amorphous HfO2 film surface with an areal OH density of 6.7/nm², reaction O-[C3H9Si]* + Y(MeCp)3 → O-Y(MeCp)2* + [C3H9Si]MeCp (Y(MeCp)3 = tris(methylcyclopentadienyl)yttrium) at a full inhibitor layer of (dimethylamino)trimethylsilane (bound by SiMe3(NMe2) + H* → SiC3H9* + C2H7N; 2.5 per nm²), simulation cell cross-section 1.19 nm² | optB88-vdW//r2SCAN+rVV10 (remark: not checked against measurements; from a constrained structure, not a true saddle; one patch of a glass that a learned potential made) | transition-state energy referenced to the reactants at infinite separation: 2.55 eV | reaction barrier from the adsorbed state: 3.76 eV
clean TiN(100) surface, reaction [C6H6N]* + Ru(acac)2(CO)2 → [C6H6N]Ru(acac)2(CO)* + CO (Ru(acac)2(CO)2 = bis(acetylacetonato)dicarbonylruthenium) at a full inhibitor layer of aniline (bound by aniline → C6H6N* + ½ H2; 4.5 per nm²), simulation cell cross-section 1.78 nm² | optB88-vdW//r2SCAN+rVV10 (remark: not checked against measurements; from a constrained structure, not a true saddle) | transition-state energy referenced to the reactants at infinite separation: 5.28 eV | reaction barrier from the adsorbed state: 6.09 eV